Simulation summary

HSE06 hybrid DFT predicts that Rh on Ga's site in InGaZnO4 [P2/m] (Ga and Zn ordered in rows, charge +1, spin 1/2, about Cs symmetry, nucleus: In with 6 O at 2.16 to 2.23 Å, 4.98 Å from the atom with the most spin, mean of 2 alike) has a ¹¹⁵In nuclear quadrupole coupling constant of 189 MHz, a nuclear quadrupole coupling asymmetry η of 0.47 and a net spin within the atom's Voronoi cell of 0.000 electrons.

PBEsol on HSE06 geometries gives a nearest-neighbor F_i–N_O pair in c-In2O3 (charge -1, spin 1/2, about C1 symmetry, nucleus: In with 1 N at 2.13 Å and 5 O at 2.18 to 2.23 Å, 2.13 Å from the atom with the most spin) (remark: a lower, rearranged state exists) a ¹¹⁵In nuclear quadrupole coupling constant of -195 MHz and a net spin within the atom's Voronoi cell of -0.006 electrons.